compound & case & functional & remark & Hirshfeld moment of W [μB] & net spin moment [μB] \\
\hline
single tungsten adatom on suspended monolayer GaSe without defects & transition-state structure for through-plane migration across the sheet & r2SCAN+rVV10 & the spin state depends on the k-mesh; the top is a crossing of two electronic states & 4.38 & 4 \\
one W atom on substrate-free graphene with a hexagonal six-atom vacancy whose 6 undercoordinated edge atoms are exchanged for N & adsorbed state, relaxed & r2SCAN+rVV10 & the spin state depends on the k-mesh & 3.34 & 2.2 \\